Calculated properties

PBE+U predicts that AgMnHf2F11 (space group C2/m) has a magnetic moment of 0.33 μB/atom.
PBEsol gives TiTa2NbN4 (space group P2/m) (at 6 GPa) a calculated band gap of 0.00 eV.